[hybrid DFT (HSE06)] aluminum nitride (AlN) (space group P4_2/mnm), (001) face, AlN-terminated, with AlN beneath, from the bulk band edges: CBM depth below vacuum = 1.41 eV [measured: AlN (phase not stated): electron affinity 1.9 eV (clean surface, approximate)]
[hybrid DFT (HSE06)] CuFNbO3 (001) surface (space group P-1), O-terminated, with O and Cu beneath, from the bulk band edges: CBM depth below vacuum = 3.78 eV
[hybrid DFT (HSE06)] Hg2As3Br (space group C2/c), O on Br's site: transition level ε(−/+) measured from the VBM = 1.25 eV, transition level ε(−/+) measured down from the CBM = 0.21 eV
[r2SCAN with HSE06 band edges] zinc-blende Ge0.5Si0.5 (space group F-43m), substitutional nickel impurity at the germanium site, growth conditions giving the lowest defect formation energy (remark: further charges may be stable): defect formation energy at mid-gap = 2.35 eV
[r2SCAN with HSE06 band edges] Al2Ca2O9Sn2 (space group Pbcn), substitutional gallium impurity at the tin site: 300 K emission peak width (FWHM) for capture of a CBM electron by the 0 charge state = 0.71 eV
[DFT (r2SCAN)] Zr7S12 (space group P-1), (010) surface, ending in 2 S over 2 S and 4 Zr: electron work function = 4.71 eV
[r2SCAN with HSE06 band edges] CdGaNO (space group Pca2_1), substitutional cobalt impurity at the gallium site, assuming phase equilibrium with the bulk decomposition products: formation energy at the VBM for charge state +3 = 0.27 eV, formation energy at the VBM for charge state +2 = -0.09 eV, formation energy at the VBM for charge state +1 = 0.29 eV, formation energy at the VBM for charge state 0 = 1.34 eV, formation energy at the VBM for charge state -1 = 3.43 eV
[hybrid DFT (HSE06)] F4KPr (101) surface (space group Pnma), F-terminated, with a half-occupied layer of F, K, a half-occupied layer of F and Pr beneath, from the bulk band edges (remark: 4f levels left out): ionization energy = 9.37 eV